Calculated properties

Within DFT-HSE06, rhombohedral ThNF in R-3m is found to have a static dielectric constant ε0 of 18.6. Within r2SCAN+rVV10, monoclinic V2O5 in C2/m is found to have a static dielectric constant ε0 of 17.5. Measurements on V2O5 (Pmmn) find a static permittivity of 13.84.